Simulation summary

the reaction Al(C2H5)3* → Al(C2H5)2* + C2H5* on Al-terminated RuAl(100) precovered with 11.2 F per nm², 1.07 nm² cell / harmonic transition-state theory on r²SCAN+rVV10//rev-vdW-DF2 (remark: the same calculation in rev-vdW-DF2 missed its lab check on clean surfaces' barriers; the layer rearranges into a higher form than its reference, and a lower one may exist; any barrier to entering the layer is left out; may be too fast, as any rise to the separated fragments isn't counted) / log10 of the reaction probability per collision from the gas (300 °C, if the layer doesn't block it): 0.0
tungsten disulphide, W recoil, 2H polytype, bonded to 6 S, 150-atom supercell at 0 K, r2SCAN+rVV10 lattice, recoil along [-1 0.73 0.27 -0.02], 55° off a bond direction, passing 0.8 Å from the W atom 3.1 Å ahead, single trajectory at 51.4 eV recoil / RPBE on r²SCAN geometries (remark: not checked against measurements) / energy stored in the relaxed damage: 13.36 eV